## face-centered cubic Al, dilute Ag impurity
r2SCAN meta-GGA results
solution energy of Ag on the Al site: 0.23 eV
solution energy of Ag on the Al site at saturation: 0.31 eV
relaxation volume of Ag on the Al site: 1.8 Å³
binding energy E_bind of the Ag–vacancy pair (Ag on the Al sublattice): 0.11 eV